Calculated properties

Task: estimate the GGA-PBEsol result for Ga6AlInAs7Sb (space group Cm) (-1.5% uniaxial strain along [001]) (remark: doubtful: the gap is so narrow that the bands may be inverted).
Answer: harmonic average of the effective mass of holes over crystal directions 0.081 m0

Task: estimate the r²SCAN result for CsHBr2 (space group I4/mcm) (remark: doubtful).
Answer: harmonic average of the effective mass of holes over crystal directions 1.298 m0

Q: What does r²SCAN give for SrZnGe₂O₆ (space group R3̄)?
A: The harmonic average of the effective mass of holes over crystal directions is 2.245 m0, the isotropic shear modulus μ (Hill approximation) is 55.72 GPa, the aggregate Young's modulus Y (VRH) is 144.3 GPa, the elastic tensor component C11 is 280.9 GPa and the elastic tensor component C12 is 99.40 GPa.

Task: estimate the r²SCAN+D3(BJ) result for C₁₈H₁₀Cl₂O₂S₂ (space group P1̄) (under uniaxial strain of +1.5% in the [100] direction) (remark: doubtful).
Answer: harmonic average of the effective mass of holes over crystal directions 4.601 m0

Q: What does r²SCAN+D3(BJ) give for C₆H₅N₃OTe (space group P2₁) (P = 6 GPa)?
A: The harmonic average of the effective mass of holes over crystal directions is 1.930 m0.

Q: What does GGA-PBEsol give for the beryllium oxide BeO (space group P4₂/mnm) (under biaxial strain of +1% in the (100) plane)?
A: The harmonic average of the effective mass of holes over crystal directions is 1.223 m0, the median photon energy hν for optical transitions is 13.58 eV, the strain energy is 1.700 meV per atom and the direction-averaged in-plane stress σip (positive for tension) is 4.079 GPa.

Q: What does PBEsol+D3(BJ) give for the strontium tin oxide SrSnO₃ (space group Imma) (under uniaxial strain of +1.2% in the [010] direction) (remark: doubtful)?
A: The harmonic average of the effective mass of holes over crystal directions is 1.808 m0.

Task: estimate the GGA-PBEsol result for ZnInPTe (space group R3m).
Answer: harmonic average of the effective mass of holes over crystal directions 0.142 m0

Q: What does GGA-PBEsol give for the lanthanum tin niobium oxide LaSn₂NbO₆ (space group R3̄)?
A: The harmonic average of the effective mass of holes over crystal directions is 0.649 m0.

Q: What does r²SCAN give for scheelite-type PbWO₄ (uniaxially strained by +1% along [001], zero transverse strain)?
A: The harmonic average of the effective mass of holes over crystal directions is 1.461 m0, the strain energy is 0.256 meV per atom and the stress along the uniaxial loading direction (positive for tension) is 0.976 GPa.

Task: estimate the SOGGA11 result for the lead oxide Pb₃O₄ (space group Pbam) (under uniaxial strain of +0.5% in the [100] direction).
Answer: harmonic average of the effective mass of holes over crystal directions 0.796 m0

Task: estimate the DFT-LDA result for Li2HgGeS2Se2 (space group Fmm2) (+2% biaxial strain in the (001) plane, other dimensions held) (remark: doubtful).
Answer: harmonic average of the effective mass of holes over crystal directions 1.094 m0

Task: estimate the vdW-DF3-opt2 result for C₂CdN₂Se₂ (space group P2₁/c).
Answer: harmonic average of the effective mass of holes over crystal directions 1.219 m0

Task: estimate the r²SCAN+rVV10 result for Ge₂BiSe₃ (space group C2/m).
Answer: harmonic average of the effective mass of holes over crystal directions 0.937 m0

Task: estimate the GGA-PBEsol result for NaBaTiBiO₆ (space group F4̄3m) (+1% biaxial strain parallel to (001), zero out-of-plane strain) (remark: doubtful).
Answer: harmonic average of the effective mass of holes over crystal directions 1.296 m0

Task: estimate the r²SCAN+D3(BJ) result for CClSb (space group I4mm) (at 1.5 GPa).
Answer: harmonic average of the effective mass of holes over crystal directions 0.881 m0, elastic tensor component C11 11.41 GPa, elastic tensor component C12 16.61 GPa, elastic tensor component C13 4.68 GPa and elastic tensor component C33 43.99 GPa

Task: estimate the MVS result for keatite (SiO2) (space group P43212) (+1.5% uniaxial strain along [001]) (remark: doubtful).
Answer: harmonic average of the effective mass of holes over crystal directions 2.866 m0

Q: What does r²SCAN give for the mercury zinc telluride HgZn₆Te₇ (space group I4̄m2)?
A: The harmonic average of the effective mass of holes over crystal directions is 0.228 m0.

Task: estimate the GLLB-SC result for SiSSe (space group P2₁/c) (under uniaxial strain of -1% in the [001] direction) (remark: doubtful).
Answer: harmonic average of the effective mass of holes over crystal directions 1.642 m0

Q: What does r²SCAN give for ordered Al₀.₅Ga₀.₅NbO₄ (space group Cm) (remark: doubtful: two programs disagree under PBEsol)?
A: The harmonic average of the effective mass of holes over crystal directions is 2.627 m0.

Q: What does r²SCAN give for Sr₂GeO₂Se₂ (space group C2/m) (with the lattice vectors of Sr₂GeO₂S₂)?
A: The harmonic average of the effective mass of holes over crystal directions is 0.795 m0.

Q: What does revTPSS give for KAlSe2 (space group I4/mcm) (+2.4% biaxial strain in the (001) plane) (remark: doubtful)?
A: The harmonic average of the effective mass of holes over crystal directions is 1.282 m0.

Q: What does WC give for Mg2Cd2S3Se (space group C2)?
A: The harmonic average of the effective mass of holes over crystal directions is 0.482 m0.

Q: What does r²SCAN give for the strontium aluminum zirconium oxide SrAl₂ZrO₆ (space group R32) (remark: doubtful)?
A: The harmonic average of the effective mass of holes over crystal directions is 1.758 m0.